the coincidence interface of Mo(110) with TiN(001) (near-coincidence 12:10 cell, rotated through 26.2°, TiN layer under -1.9% and -4.1% in-plane strain) was studied in RPBE (remark: not checked against measurements; an idealized interface; the partner is strained, as a thick film wouldn't be), where its work of separation between the interfacial Mo layer and the rest of the Mo equals 4.33 J/m².